- Pd₄TeS₇ (space group R3): PBE (remark: doubtful: the cell and its end members may not have kept one structure) ΔH_mix relative to PdTe₂ (Pa-3) and PdS₂ (Pa-3) 27.41 meV atom⁻¹